When HfZrTiS₆ (P3m1, #156) is calculated with rVV10, the directionally averaged hole effective mass (harmonic mean) is 0.657 m_e.

We ran GGA-PBEsol on Li<sub>2</sub>CaSnTe<sub>2</sub>Se<sub>2</sub> (Fmm2) and found that its directionally averaged hole effective mass (harmonic mean) is 0.525 m_e, its isotropic shear modulus μ (Hill approximation) is 10.96 GPa, its E<sub>Hill</sub> is 28.92 GPa, its ν (Hill average) is 0.319 and its polycrystalline P-wave velocity is 2.932 km/s.

When FrCsKLaI<sub>6</sub> (F-43m) is calculated with r2SCAN+D3(BJ) (remark: doubtful), the directionally averaged hole effective mass (harmonic mean) is 1.349 m_e.

When CdMg<sub>2</sub>SeTe<sub>2</sub> (C222) is calculated with GGA-PBEsol, the directionally averaged hole effective mass (harmonic mean) is 0.517 m_e.

We ran rVV10 on Sn2TiSiO6 (R3) and found that its directionally averaged hole effective mass (harmonic mean) is 0.470 m_e, its isotropic shear modulus μ (Hill approximation) is 30.73 GPa, its E<sub>Hill</sub> is 75.63 GPa, its elastic tensor component C<sub>11</sub> is 190.8 GPa and its elastic tensor component C<sub>12</sub> is 67.29 GPa.

We ran r²SCAN on Ba<sub>2</sub>AuInO<sub>4</sub> (P4/mmm) (remark: doubtful) and found that its directionally averaged hole effective mass (harmonic mean) is 0.858 m_e.

When B<sub>5</sub>N<sub>2</sub>P<sub>2</sub>As (I-4m2) is calculated with GFN1-xTB (tight binding), the directionally averaged hole effective mass (harmonic mean) is 0.355 m_e, the isotropic shear modulus μ (Hill approximation) is 163.4 GPa, the E<sub>Hill</sub> is 389.4 GPa, the elastic tensor component C<sub>11</sub> is 453.9 GPa and the elastic tensor component C<sub>12</sub> is 47.42 GPa.

When Cd<sub>2</sub>InBiO<sub>6</sub> (R3) is calculated with MS1, the directionally averaged hole effective mass (harmonic mean) is 1.872 m_e.

When GaMoO4F (P4/nmm) is calculated with SOGGA, the directionally averaged hole effective mass (harmonic mean) is 2.340 m_e.

When Li<sub>2</sub>InScSe<sub>3</sub>S (P1) is calculated with LDA, the directionally averaged hole effective mass (harmonic mean) is 1.090 m_e.

We ran GGA-PBEsol on Zn<sub>2</sub>Ge<sub>2</sub>P<sub>3</sub>As (C2) and found that its directionally averaged hole effective mass (harmonic mean) is 0.171 m_e, its isotropic shear modulus μ (Hill approximation) is 48.27 GPa, its E<sub>Hill</sub> is 120.4 GPa, its ν (Hill average) is 0.247 and its polycrystalline P-wave velocity is 5.629 km/s.

We ran AM05 on LiTiPdIn (F-43m) and found that its directionally averaged hole effective mass (harmonic mean) is 1.021 m_e.